Simulation summary

According to DFT-r2SCAN, vanadium at the Zr position in C4HfZr3 in #221 (1 of 12 replaced) has a unit cell dimension a of 4.663 Å, an average distance from the dopant site to its 6 nearest neighbors of 2.250 Å and a lattice volume change on a per-atom basis of -1.984 %.